Calculated properties

ScMg5Ag4 (P4/mmm) by r2SCAN => mean Bader effective charge QB of Sc 0.77 e, mean Bader effective charge QB of Mg 1.16 e, mean Bader effective charge QB of Ag -1.64 e
orthorhombic YLa2Se4 (Cmcm) by r2SCAN+rVV10 => mean Bader effective charge QB of La 1.72 e, mean Bader effective charge QB of Y 1.94 e, mean Bader effective charge QB of Se -1.34 e
tetragonal CoBa3N2F (P4/mmm) by r2SCAN => mean Bader effective charge QB of Ba 1.33 e, mean Bader effective charge QB of Co 0.23 e, mean Bader effective charge QB of N -1.66 e, mean Bader effective charge QB of F -0.88 e
monoclinic YTlGeSe3 (P2_1/m) by r2SCAN+rVV10 => mean Bader effective charge QB of Tl 0.60 e, mean Bader effective charge QB of Y 1.94 e, mean Bader effective charge QB of Ge 0.58 e, mean Bader effective charge QB of Se -1.04 e
orthorhombic PdZrSb (Pnma) by r2SCAN => mean Bader effective charge QB of Zr 1.44 e, mean Bader effective charge QB of Pd -0.81 e, mean Bader effective charge QB of Sb -0.64 e
monoclinic Cd3AgPS6 (Cc) by r2SCAN => mean Bader effective charge QB of Ag 0.46 e, mean Bader effective charge QB of Cd 0.96 e, mean Bader effective charge QB of P 1.54 e, mean Bader effective charge QB of S -0.81 e
SrYMn2O6 (Pmn21) by r2SCAN+U => mean Bader effective charge QB of Sr 1.61 e, mean Bader effective charge QB of Y 2.25 e, mean Bader effective charge QB of Mn 1.90 e, mean Bader effective charge QB of O -1.28 e
Np2Pt2In (P4/mbm) by r2SCAN => mean Bader effective charge QB of Np 1.48 e, mean Bader effective charge QB of Pt -1.42 e, mean Bader effective charge QB of In -0.11 e
rhombohedral InPrK2I6 (R3) by r2SCAN+rVV10 => mean Bader effective charge QB of K 0.84 e, mean Bader effective charge QB of Pr 1.92 e, mean Bader effective charge QB of In 0.66 e, mean Bader effective charge QB of I -0.71 e
orthorhombic GaAu3Ba2 (Pmm2) by r2SCAN => mean Bader effective charge QB of Ba 1.32 e, mean Bader effective charge QB of Au -0.87 e, mean Bader effective charge QB of Ga -0.03 e
monoclinic PdNi4N (C2/c) by r2SCAN => mean Bader effective charge QB of Ni 0.36 e, mean Bader effective charge QB of Pd -0.32 e, mean Bader effective charge QB of N -1.13 e
tetragonal Sc5NS4 (I4/m) by r2SCAN => mean Bader effective charge QB of Sc 1.65 e, mean Bader effective charge QB of N -2.03 e, mean Bader effective charge QB of S -1.55 e
K2LiGa3F12 (R-3m) by r2SCAN => mean Bader effective charge QB of K 0.94 e, mean Bader effective charge QB of Li 0.92 e, mean Bader effective charge QB of Ga 2.21 e, mean Bader effective charge QB of F -0.78 e
TlAuSe (Pmma) by r2SCAN+rVV10 => mean Bader effective charge QB of Tl 0.56 e, mean Bader effective charge QB of Au -0.13 e, mean Bader effective charge QB of Se -0.44 e
monoclinic SbP2O7 (P2_1) by r2SCAN => mean Bader effective charge QB of Sb 2.67 e, mean Bader effective charge QB of P 3.88 e, mean Bader effective charge QB of O -1.49 e
monoclinic C12H4F6 (C2/c) by r2SCAN+rVV10 => mean Bader effective charge QB of C 0.30 e, mean Bader effective charge QB of H 0.13 e, mean Bader effective charge QB of F -0.68 e
tetragonal Pd12NiMg3 (P4/mmm) by r2SCAN => mean Bader effective charge QB of Mg 1.62 e, mean Bader effective charge QB of Ni 0.38 e, mean Bader effective charge QB of Pd -0.44 e
monoclinic GdAt2Cl (C2/m) by r2SCAN+rVV10 => mean Bader effective charge QB of Gd 1.90 e, mean Bader effective charge QB of At -0.59 e, mean Bader effective charge QB of Cl -0.72 e
L12 Rh3Ti by r2SCAN => mean Bader effective charge QB of Ti 1.56 e, mean Bader effective charge QB of Rh -0.52 e
orthorhombic CuLuCaSe2S (Cmcm) by r2SCAN => mean Bader effective charge QB of Ca 1.54 e, mean Bader effective charge QB of Lu 1.91 e, mean Bader effective charge QB of Cu 0.33 e, mean Bader effective charge QB of Se -1.24 e, mean Bader effective charge QB of S -1.30 e
Ni2Cu5Zn5 (C2/m) by r2SCAN => mean Bader effective charge QB of Ni -0.18 e, mean Bader effective charge QB of Cu -0.12 e, mean Bader effective charge QB of Zn 0.19 e
Ba2LaV3O11 (P21/c) by r2SCAN => mean Bader effective charge QB of Ba 1.69 e, mean Bader effective charge QB of La 2.24 e, mean Bader effective charge QB of V 2.23 e, mean Bader effective charge QB of O -1.12 e
HfFeP (Pnma) by r2SCAN => mean Bader effective charge QB of Hf 1.54 e, mean Bader effective charge QB of Fe 0.05 e, mean Bader effective charge QB of P -1.60 e
orthorhombic Sn2InPt2NiCe3 (Amm2) by r2SCAN => mean Bader effective charge QB of Ce 1.47 e, mean Bader effective charge QB of Ni -0.69 e, mean Bader effective charge QB of Pt -1.57 e, mean Bader effective charge QB of In -0.07 e, mean Bader effective charge QB of Sn -0.26 e